DFT results

ordered PbS0.75Se0.25 (Pmmm) by GW (G0W0@r2SCAN) => calculated widest DOS gap near the Fermi level E_F 0.647 eV, calculated HOMO-LUMO gap 0.647 eV
CdHgZn2Te4 (Amm2), neutral Cd vacancy, 32-atom cell by HSE06 (remark: doubtful: a hybrid seldom loses a moment, so this one has probably kept a false state from its start) => calculated widest DOS gap near the Fermi level E_F 1.109 eV, calculated HOMO-LUMO gap 0.000 eV, total magnetic moment per cell 0.000 Bohr magnetons, largest on-site spin moment 0.000 Bohr magnetons
Ga2O8SbTa (Cmmm), neutral oxygen-site vacancy (VO) (next to 1 Ga, 1 Sb and 1 Ta), 24-atom cell by evGW0@PBEsol => calculated widest DOS gap near the Fermi level E_F 3.271 eV, calculated HOMO-LUMO gap 3.271 eV
In3PSi3Te8 (P1), close pair by HSE06+D3(BJ) => calculated widest DOS gap near the Fermi level E_F 0.822 eV, calculated HOMO-LUMO gap 0.000 eV
ordered YSc1.5Al0.5N3 (Pm), neutral nitrogen-site vacancy (VN) (site 5 of 6), 24-atom cell by r2SCAN+SOC => calculated widest DOS gap near the Fermi level E_F 0.431 eV, calculated HOMO-LUMO gap 0.000 eV
Ta3VN4 (P-6m2), neutral O interstitial, 32-atom cell by TPSSh => calculated widest DOS gap near the Fermi level E_F 0.324 eV, calculated HOMO-LUMO gap 0.324 eV
CuGaSiSe4 (I-4), Zn substituting for Ga, 1 in 5 by HSE06 => calculated widest DOS gap near the Fermi level E_F 2.619 eV, calculated HOMO-LUMO gap 0.000 eV
ordered Mg0.25Cd0.25Zn0.5Te (I-4), neutral antisite cadmium on the zinc sublattice (CdZn) (site 1 of 2), 40-atom cell by GW (G0W0@r2SCAN) => calculated widest DOS gap near the Fermi level E_F 2.476 eV, calculated HOMO-LUMO gap 2.476 eV
ordered Cd0.5Zn0.5S0.625Te0.375 (P3m1), neutral sulfur-site vacancy (VS) (site 1 of 5), 48-atom cell by HISS => calculated widest DOS gap near the Fermi level E_F 1.036 eV, calculated HOMO-LUMO gap 1.036 eV
Ca5S6Sr (C2/m), antimony-for-sulfur substitution (SbS) (site 1 of 2), 1 in 18 by DD-PBE0 => calculated widest DOS gap near the Fermi level E_F 1.282 eV, calculated HOMO-LUMO gap 1.275 eV, total magnetic moment per cell 1 Bohr magnetons, largest on-site spin moment 0.476 Bohr magnetons
BGa4NP4 (Cm), neutral interstitial gallium (Ga_i), 30-atom cell by HSE06 => calculated widest DOS gap near the Fermi level E_F 0.730 eV, calculated HOMO-LUMO gap 0.000 eV
PtS10Sn4 (P-3m1), neutral tin-site vacancy (VSn) (site 2 of 2), 45-atom cell by RS-DDH+SOC => calculated widest DOS gap near the Fermi level E_F 0.873 eV, calculated HOMO-LUMO gap 0.873 eV